Relaxed structures from a DFT study of Si on Ga's site at the perfect screw dislocation in GaAs (F-43m)

They can include metastable forms and reference structures, such as a clean host or a free molecule. Learned potentials proposed many of the starting structures, and made any amorphous part.

The defect in the dipole's cell (As288Ga287Si, net moment 1 μB), relaxed in r2SCAN:
576
Lattice="21.2493 -19.6576 2.0034 20.655 19.6576 -2.0062 0 0 16.0337" pbc="T T T"
Ga 30.107 10.229 -0.969
As 13.842 9.347 -0.754
As 27.778 9.458 -0.755
Ga 13.839 6.893 -0.682
As 25.466 6.18 -0.562
Ga 16.156 10.179 -0.599
Ga 23.123 10.261 -0.567
As 16.155 12.634 -0.564
Ga 25.43 13.558 -0.591
As 18.51 6.124 -0.507
Ga 20.819 6.966 -0.489
As 20.81 9.42 -0.53
As 23.115 12.718 -0.506
Ga 18.463 13.476 -0.472
Ga 18.539 3.672 -0.365
As 18.44 15.929 -0.325
Ga 20.738 16.785 -0.293
Ga 33.765 0.327 -0.029
Ga 40.722 0.401 0.025
As 20.657 19.234 -0.029
Ga 5.788 0.483 0.113
As 25.719 -3.635 0.382
Ga 14.123 -2.956 0.38
Si 29.999 0.567 0.388
As 5.688 2.923 0.385
Ga 35.992 3.616 0.447
Ga 28.049 -2.818 0.478
As 33.689 2.749 0.648
Ga 8.003 3.696 0.619
As 11.854 -3.884 0.693
As 8.009 6.162 0.731
As 30.41 -6.939 0.828
Ga 11.812 -6.3 0.774
Ga 31.288 6.949 0.911
As 10.337 9.402 0.976
As 31.291 9.408 0.985
As 9.46 -6.973 1.121
Ga 10.33 6.941 1.059
Ga 32.721 -6.144 1.193
As 28.939 6.255 1.221
Ga 12.668 10.172 1.206
As 32.708 -3.664 1.27
As 12.727 2.784 1.327
Ga 28.926 3.839 1.342
Ga 26.615 10.279 1.291
As 15.018 6.09 1.368
Ga 24.3 6.999 1.449
As 17.325 9.377 1.422
As 24.296 9.455 1.421
As 26.616 12.741 1.364
Ga 14.986 13.444 1.43
Ga 7.041 -2.768 1.529
Ga 15.03 3.633 1.516
As 21.989 6.156 1.523
Ga 17.332 6.922 1.473
Ga 19.637 10.217 1.475
As 19.627 12.671 1.526
Ga 21.936 13.515 1.524
As 4.74 -3.64 1.586
Ga 35.037 -2.93 1.588
As 26.647 2.912 1.591
As 10.712 -0.569 1.659
As 19.709 2.851 1.677
Ga 22.009 3.702 1.662
As 21.901 15.967 1.682
Ga 12.946 0.368 1.915
Ga 26.614 0.449 1.899
As 17.503 -0.453 2.018
As 34.936 -0.486 1.958
As 24.349 -0.396 1.969
Ga 2.28 0.438 2.006
Ga 19.796 0.404 1.961
Ga 37.245 0.375 2.026
As 6.957 -0.333 2.096
As 20.005 -16.807 2.296
Ga 22.308 -15.953 2.31
As 22.2 -3.69 2.282
Ga 17.571 -2.904 2.271
Ga 24.502 -2.837 2.319
As 22.284 -13.499 2.445
As 19.925 -6.987 2.44
Ga 22.236 -6.143 2.441
As 15.271 -3.753 2.401
As 37.179 2.816 2.4
Ga 4.533 3.73 2.407
Ga 17.629 -12.74 2.496
Ga 24.596 -12.661 2.517
As 17.622 -10.283 2.545
As 24.595 -10.202 2.545
Ga 19.936 -9.443 2.491
Ga 15.28 -6.207 2.538
As 15.314 -13.58 2.6
As 26.914 -6.902 2.6
As 29.278 -3.628 2.611
Ga 10.612 -2.915 2.612
Ga 26.908 -9.359 2.675
As 9.175 3.012 2.721
Ga 12.966 -9.48 2.761
As 12.97 -7.03 2.774
Ga 29.247 -6.102 2.776
Ga 32.493 3.66 2.761
As 32.479 6.118 2.85
Ga 29.977 0.662 2.966
Ga 30.112 10.249 3.042
Ga 9.075 0.607 3.067
As 11.523 6.107 3.132
As 33.924 -7.035 3.193
Ga 8.289 -6.1 3.19
Ga 11.524 3.64 3.227
Ga 31.585 -2.917 3.329
As 30.136 3.053 3.285
Ga 13.843 6.913 3.332
Ga 27.774 7.02 3.279
As 13.836 9.371 3.26
As 27.782 9.472 3.271
As 8.315 -3.63 3.363
As 25.462 6.193 3.45
Ga 16.155 10.185 3.41
Ga 23.121 10.254 3.443
As 16.15 12.64 3.447
Ga 25.427 13.549 3.41
As 18.503 6.113 3.502
Ga 20.814 6.958 3.519
As 20.807 9.413 3.478
As 23.113 12.709 3.501
Ga 18.46 13.48 3.539
As 36.229 -3.76 3.57
As 16.217 2.811 3.582
Ga 18.527 3.657 3.646
Ga 25.471 3.741 3.576
Ga 38.527 -2.908 3.7
Ga 3.545 -2.833 3.65
As 23.174 2.89 3.687
As 18.433 15.935 3.689
Ga 20.732 16.789 3.721
As 27.888 -0.336 3.884
As 38.47 -0.457 3.966
As 3.386 -0.394 3.992
As 20.958 -0.424 3.987
Ga 16.265 0.372 3.963
Ga 23.232 0.442 3.954
Ga 40.757 0.401 4.012
As 20.645 19.237 4.003
As 13.937 -0.483 4.067
Ga 5.653 0.439 4.076
Ga 33.914 0.374 4.072
As 23.48 -16.771 4.29
Ga 18.832 -15.997 4.336
As 18.738 -3.726 4.289
Ga 21.037 -2.873 4.257
As 31.673 -0.567 4.273
Ga 18.763 -6.18 4.438
As 25.692 -3.638 4.385
Ga 14.079 -2.927 4.387
Ga 27.999 -2.779 4.447
As 5.709 2.907 4.395
As 18.803 -13.541 4.478
As 25.761 -13.474 4.527
Ga 21.115 -12.697 4.459
As 21.107 -10.24 4.498
Ga 23.421 -9.399 4.533
As 16.455 -7.02 4.528
As 23.412 -6.941 4.471
Ga 35.991 3.635 4.466
Ga 14.151 -12.756 4.65
Ga 16.46 -9.474 4.566
Ga 25.728 -6.099 4.56
Ga 28.075 -12.654 4.697
As 14.148 -10.306 4.716
As 28.077 -10.202 4.702
As 11.746 -3.663 4.679
As 33.685 2.788 4.657
Ga 7.997 3.832 4.679
As 30.414 -6.97 4.844
Ga 11.76 -6.148 4.774
As 7.987 6.254 4.755
Ga 30.404 -9.425 4.93
Ga 31.282 6.949 4.918
As 10.34 9.409 4.988
As 31.289 9.408 4.991
As 9.452 -6.946 5.138
Ga 10.334 6.953 5.066
Ga 32.766 -6.297 5.188
As 28.954 6.188 5.243
Ga 12.669 10.175 5.242
As 32.809 -3.879 5.256
Ga 26.602 10.292 5.302
As 12.721 2.735 5.367
Ga 28.938 3.733 5.366
As 15.012 6.074 5.379
As 17.324 9.374 5.43
As 24.291 9.452 5.433
As 26.601 12.743 5.378
Ga 14.985 13.442 5.448
Ga 7.06 -2.81 5.504
Ga 15.029 3.61 5.536
As 21.984 6.158 5.533
Ga 17.328 6.915 5.483
Ga 24.293 6.997 5.463
Ga 19.638 10.216 5.484
As 19.63 12.672 5.533
Ga 21.942 13.518 5.531
As 4.746 -3.656 5.587
Ga 35.08 -2.96 5.589
As 26.632 2.929 5.589
Ga 9.04 0.555 5.674
As 19.706 2.851 5.684
Ga 22.007 3.705 5.67
As 21.912 15.974 5.687
Ga 19.779 0.401 5.94
Ga 26.705 0.487 5.856
As 17.498 -0.461 5.967
As 35.134 -0.511 5.951
As 6.831 -0.389 6.028
As 24.413 -0.381 5.975
Ga 37.378 0.373 6.028
Ga 12.853 0.329 6.132
Ga 2.282 0.437 6.055
As 20.011 -16.809 6.303
Ga 22.312 -15.96 6.315
As 22.206 -3.683 6.297
Ga 17.562 -2.908 6.266
Ga 24.507 -2.825 6.333
As 15.263 -3.76 6.383
As 37.196 2.808 6.399
Ga 4.531 3.728 6.391
As 22.287 -13.505 6.453
Ga 17.633 -12.733 6.508
Ga 24.598 -12.664 6.526
Ga 19.938 -9.438 6.504
As 19.928 -6.982 6.454
Ga 15.279 -6.213 6.534
Ga 22.239 -6.139 6.454
As 15.319 -13.566 6.619
As 17.625 -10.276 6.559
As 24.589 -10.21 6.552
As 26.899 -6.931 6.602
As 29.221 -3.658 6.576
Ga 12.963 -9.479 6.737
Ga 26.907 -9.388 6.677
As 12.961 -7.025 6.722
As 9.17 2.87 6.654
Ga 29.221 -6.117 6.773
Ga 10.611 -3.015 6.827
Ga 32.435 3.647 6.791
As 31.627 -0.579 6.866
As 32.46 6.111 6.858
Ga 31.56 -3.011 7.13
As 10.698 -0.59 7.083
As 11.507 6.103 7.137
Ga 30.107 10.237 7.051
Ga 8.269 -6.107 7.212
Ga 11.48 3.641 7.203
As 33.921 -7.035 7.25
As 30.113 2.905 7.323
Ga 13.838 6.895 7.34
Ga 27.766 7.031 7.26
As 13.84 9.35 7.272
As 27.775 9.474 7.267
As 8.273 -3.65 7.404
Ga 16.155 10.18 7.42
Ga 25.432 13.556 7.43
As 18.512 6.123 7.513
As 25.463 6.186 7.456
Ga 20.822 6.965 7.532
As 20.811 9.42 7.49
Ga 23.125 10.262 7.453
As 16.151 12.635 7.459
As 23.115 12.718 7.514
Ga 18.46 13.476 7.547
As 36.223 -3.765 7.601
As 16.242 2.816 7.6
Ga 25.477 3.732 7.603
Ga 38.519 -2.911 7.719
Ga 3.56 -2.827 7.655
As 23.173 2.889 7.693
Ga 18.54 3.671 7.657
As 18.435 15.929 7.698
Ga 20.734 16.784 7.727
As 27.751 -0.4 7.93
Ga 33.789 0.321 7.867
Ga 23.218 0.439 7.937
As 38.456 -0.465 8.023
As 3.485 -0.384 8.012
As 20.927 -0.42 7.987
Ga 16.432 0.381 7.97
Ga 40.734 0.399 8.046
As 20.652 19.232 7.999
As 14.19 -0.504 8.056
Ga 5.788 0.482 8.133
Ga 29.946 0.584 8.219
As 23.475 -16.769 8.304
Ga 18.839 -15.992 8.344
As 18.722 -3.721 8.296
Ga 21.023 -2.869 8.263
Ga 18.753 -6.176 8.447
As 25.691 -3.66 8.392
Ga 14.125 -2.954 8.399
As 5.688 2.922 8.404
As 18.809 -13.539 8.485
As 25.763 -13.474 8.54
Ga 21.118 -12.698 8.466
As 21.108 -10.244 8.506
Ga 23.42 -9.405 8.542
As 16.441 -7.015 8.539
As 23.408 -6.95 8.481
Ga 28.003 -2.821 8.474
Ga 35.974 3.603 8.456
Ga 16.449 -9.472 8.576
Ga 25.722 -6.114 8.566
As 33.664 2.73 8.629
Ga 8.003 3.697 8.637
Ga 14.133 -12.745 8.66
Ga 28.071 -12.633 8.741
As 14.126 -10.283 8.725
As 28.075 -10.185 8.727
As 11.856 -3.881 8.711
As 8.009 6.164 8.749
As 30.403 -6.953 8.845
Ga 11.813 -6.296 8.792
Ga 30.408 -9.414 8.941
Ga 31.288 6.956 8.93
As 10.334 9.406 8.996
As 31.293 9.414 9.004
As 9.461 -6.966 9.14
Ga 10.329 6.944 9.077
Ga 32.717 -6.166 9.19
As 32.714 -3.697 9.245
As 28.94 6.26 9.238
Ga 12.661 10.191 9.228
As 12.727 2.785 9.346
Ga 28.947 3.841 9.318
Ga 26.618 10.276 9.32
As 15.017 6.092 9.389
As 17.324 9.379 9.442
As 24.297 9.455 9.442
As 26.618 12.739 9.387
Ga 14.974 13.457 9.446
Ga 7.042 -2.769 9.548
Ga 15.03 3.635 9.536
As 21.992 6.155 9.544
Ga 17.332 6.924 9.492
Ga 24.303 7.001 9.469
Ga 19.636 10.218 9.493
As 19.625 12.672 9.545
Ga 21.934 13.515 9.542
As 4.741 -3.642 9.606
Ga 35.033 -2.928 9.589
As 26.662 2.905 9.589
As 10.713 -0.568 9.677
As 19.713 2.85 9.698
Ga 22.015 3.7 9.684
As 21.899 15.967 9.701
As 34.893 -0.489 9.922
Ga 12.947 0.37 9.934
Ga 26.602 0.435 9.898
As 17.508 -0.453 10.041
As 24.336 -0.399 9.989
Ga 2.276 0.437 10.029
Ga 19.802 0.404 9.989
Ga 37.212 0.366 10.022
As 6.958 -0.333 10.115
As 20.006 -16.809 10.316
Ga 22.308 -15.955 10.329
As 22.196 -3.693 10.299
Ga 17.574 -2.904 10.291
Ga 24.497 -2.839 10.334
As 15.272 -3.752 10.42
As 37.16 2.807 10.412
Ga 4.533 3.731 10.426
As 22.283 -13.501 10.464
Ga 17.624 -12.747 10.512
Ga 24.594 -12.664 10.535
Ga 19.933 -9.446 10.509
As 19.922 -6.99 10.458
Ga 22.232 -6.146 10.459
As 15.307 -13.588 10.613
As 17.619 -10.288 10.562
As 24.591 -10.207 10.562
As 26.906 -6.911 10.614
Ga 15.282 -6.206 10.557
As 29.26 -3.64 10.592
Ga 10.613 -2.914 10.631
Ga 26.903 -9.364 10.692
As 9.175 3.013 10.739
Ga 12.968 -9.477 10.78
As 12.971 -7.027 10.793
Ga 29.233 -6.1 10.786
Ga 30.061 0.594 10.766
Ga 32.474 3.634 10.769
As 32.477 6.099 10.858
Ga 9.076 0.608 11.085
As 11.523 6.111 11.15
Ga 30.113 10.243 11.063
As 33.907 -7.011 11.219
Ga 8.29 -6.101 11.21
Ga 11.524 3.643 11.245
Ga 31.571 -2.893 11.254
As 30.132 2.981 11.253
Ga 13.84 6.922 11.349
Ga 27.788 6.994 11.307
As 13.831 9.384 11.278
As 27.787 9.454 11.297
As 8.316 -3.63 11.382
Ga 16.151 10.194 11.427
Ga 25.427 13.548 11.429
As 18.504 6.113 11.519
As 25.469 6.188 11.467
Ga 20.815 6.958 11.536
As 20.808 9.413 11.496
Ga 23.121 10.253 11.461
As 16.142 12.65 11.462
As 23.113 12.709 11.519
As 36.205 -3.747 11.591
As 16.218 2.81 11.6
Ga 25.491 3.735 11.575
Ga 18.453 13.486 11.555
Ga 38.507 -2.904 11.717
Ga 3.543 -2.834 11.669
As 23.191 2.887 11.706
Ga 18.529 3.657 11.665
As 18.422 15.94 11.704
Ga 20.723 16.791 11.737
As 27.944 -0.326 11.848
As 38.426 -0.455 11.983
As 3.386 -0.395 12.012
As 20.975 -0.422 12.017
Ga 16.266 0.371 11.982
Ga 23.258 0.438 11.987
Ga 40.725 0.399 12.031
As 20.632 19.239 12.015
As 31.609 -0.615 12.125
As 13.938 -0.483 12.085
Ga 33.83 0.319 12.063
Ga 5.653 0.439 12.095
As 23.479 -16.772 12.309
As 18.742 -3.727 12.309
Ga 21.043 -2.872 12.278
Ga 18.817 -16.003 12.351
As 25.702 -3.636 12.394
Ga 14.08 -2.928 12.406
Ga 28.006 -2.757 12.432
As 5.71 2.908 12.413
As 18.797 -13.546 12.495
As 25.762 -13.472 12.545
Ga 21.111 -12.7 12.477
As 21.105 -10.242 12.516
Ga 23.42 -9.399 12.55
As 16.455 -7.023 12.546
As 23.413 -6.941 12.488
Ga 18.764 -6.181 12.457
Ga 35.968 3.617 12.484
Ga 16.458 -9.478 12.583
Ga 25.729 -6.096 12.573
Ga 14.145 -12.766 12.664
Ga 28.076 -12.65 12.715
As 14.147 -10.313 12.733
As 28.078 -10.196 12.719
As 11.746 -3.664 12.697
As 33.664 2.75 12.662
Ga 7.997 3.835 12.696
Ga 11.76 -6.15 12.793
As 7.988 6.257 12.772
Ga 30.403 -9.41 12.947
As 30.413 -6.953 12.857
Ga 31.286 6.925 12.931
As 10.339 9.419 13.003
As 31.289 9.388 13.008
Ga 10.334 6.96 13.082
As 9.453 -6.95 13.158
Ga 32.753 -6.234 13.216
As 32.761 -3.81 13.273
As 28.974 6.122 13.27
Ga 12.664 10.196 13.26
Ga 26.605 10.287 13.319
As 12.72 2.734 13.383
Ga 28.968 3.638 13.366
As 15.012 6.075 13.391
As 17.323 9.376 13.443
As 24.292 9.448 13.449
As 26.601 12.738 13.395
Ga 7.061 -2.811 13.521
Ga 15.027 3.61 13.55
As 21.985 6.157 13.549
Ga 17.327 6.918 13.497
Ga 24.296 6.992 13.477
Ga 19.636 10.218 13.498
As 19.629 12.674 13.546
Ga 14.98 13.453 13.467
Ga 21.94 13.52 13.546
As 4.747 -3.656 13.605
Ga 35.044 -2.942 13.612
As 26.642 2.924 13.604
Ga 9.04 0.556 13.691
As 19.711 2.85 13.7
Ga 22.013 3.704 13.683
As 21.911 15.975 13.7
Ga 26.788 0.49 13.835
As 17.501 -0.462 13.985
As 35.052 -0.498 13.995
As 6.832 -0.39 14.044
As 24.478 -0.379 14.007
Ga 19.783 0.4 13.96
Ga 12.85 0.328 14.148
Ga 2.273 0.438 14.069
Ga 37.314 0.361 14.052
As 20 -16.81 14.319
Ga 22.304 -15.962 14.331
As 22.22 -3.679 14.317
Ga 17.563 -2.91 14.283
Ga 24.528 -2.823 14.347
As 15.263 -3.764 14.4
As 37.184 2.805 14.417
Ga 4.529 3.73 14.406
As 22.286 -13.505 14.469
Ga 17.625 -12.74 14.525
Ga 24.597 -12.661 14.543
Ga 19.937 -9.439 14.521
As 19.931 -6.982 14.472
Ga 22.244 -6.136 14.471
As 15.309 -13.58 14.634
As 17.623 -10.282 14.576
As 24.592 -10.205 14.569
As 26.908 -6.918 14.617
Ga 15.277 -6.218 14.551
As 29.231 -3.629 14.587
Ga 26.91 -9.378 14.694
As 12.96 -7.033 14.74
As 9.17 2.87 14.67
Ga 12.961 -9.489 14.754
Ga 29.228 -6.092 14.787
Ga 10.61 -3.016 14.843
Ga 32.457 3.591 14.813
As 32.446 6.069 14.878
As 10.696 -0.591 15.1
As 31.62 -0.477 15.097
Ga 8.269 -6.109 15.229
Ga 31.546 -2.923 15.192
Ga 11.479 3.641 15.219
As 11.508 6.104 15.151
As 33.911 -7.008 15.271
Ga 27.775 7.009 15.265
As 8.272 -3.652 15.421
As 30.11 2.816 15.435
As 36.21 -3.754 15.617
As 16.241 2.815 15.613
Ga 25.48 3.728 15.619
Ga 38.509 -2.907 15.738
Ga 3.559 -2.825 15.669
As 23.176 2.888 15.708
Ga 23.238 0.438 15.947
As 38.439 -0.46 16.036
As 3.484 -0.382 16.023
As 20.941 -0.42 16.001
As 27.859 -0.36 15.987
Ga 16.428 0.38 15.983
As 14.187 -0.506 16.071
As 23.472 -16.768 16.319
As 18.725 -3.722 16.312
Ga 21.028 -2.869 16.277
Ga 18.829 -15.995 16.36
As 18.807 -13.54 16.502
Ga 21.118 -12.696 16.481
As 21.112 -10.24 16.523
As 23.421 -6.939 16.498
Ga 18.752 -6.178 16.463
As 25.764 -13.471 16.556
Ga 16.443 -9.48 16.593
Ga 23.426 -9.397 16.559
As 16.439 -7.02 16.555
Ga 25.739 -6.098 16.582
Ga 14.123 -12.767 16.678
As 14.12 -10.299 16.742
As 28.078 -10.179 16.744
Ga 28.072 -12.629 16.758
Ga 30.411 -9.405 16.958
